## Ba3PdIn3Sn2 [P-62m]
r2SCAN results
DOS at EF with SOC: 0.58 per eV per atom

## V2CTe2 [P-3m1]
r2SCAN+rVV10 results
magnetic moment: 0.00 μB/atom

## trigonal Fe2YSr3O9 [P-3m1]
HSE06 results
calculated E_gap: 0.00 eV

## EuNi12B6 [R-3m]
r2SCAN results
intraband plasma frequency: 2.72 eV
rms band velocity at the Fermi level: 2.41 ×10⁵ m/s
bulk resistivity × electron mean free path: 17.5 ×10⁻¹⁶ Ω m²
ωp,min: 2.60 eV
ωp,max: 2.93 eV
ρ × λ (best axis): 15.3 ×10⁻¹⁶ Ω m²

## Th2Ni7 [R-3m]
r2SCAN results
DOS at EF with SOC: 0.77 per eV per atom

## monoclinic Pt5Rh5Mo2 [C2/m]
r2SCAN results
imaginary part of the interband dielectric function at 3 eV: 21
imaginary part of the interband dielectric function at 5 eV: 6.1

## LaMgPt2P2 [P-3m1]
r2SCAN results
remark: metallic, and in good metals electrons carry most of the heat
K/G: 3.81
longitudinal speed of sound: 4.13 km/s
transverse elastic wave velocity vt: 1.82 km/s
Debye-averaged speed of sound: 2.06 km/s
TD: 230 K
amorphous limit of the lattice thermal conductivity: 0.61 W/(m K)

## tetragonal PdNi6Ti [P4/mmm]
r2SCAN results
magnetic moment: 0.24 μB/atom

## monoclinic SnRh4As3 [Pm]
r2SCAN results
real part of the dielectric constant at a wavelength of 633 nm: 7.9
optical dielectric constant (imaginary part, 633 nm): 22

## Co3PtAl4 [P4/mmm]
r2SCAN results
imaginary part of the interband dielectric function at 0.5 eV: 47
imaginary part of the interband dielectric function at 0.75 eV: 27
imaginary part of the interband dielectric function at 1 eV: 20
imaginary part of the interband dielectric function at 1.25 eV: 18
imaginary part of the interband dielectric function at 1.5 eV: 15
imaginary part of the interband dielectric function at 2 eV: 13

## orthorhombic CrMo6Nb [Amm2]
r2SCAN results
logarithmic volume derivative of the magnetic moment: 6.22
bulk modulus (K): 241 GPa

## monoclinic RhMo2Ti8 [C2/m]
r2SCAN results
NN Ti–Mo separation: 2.50 Å
NN Ti–Rh separation: 2.56 Å
distance between nearest titanium atoms: 2.66 Å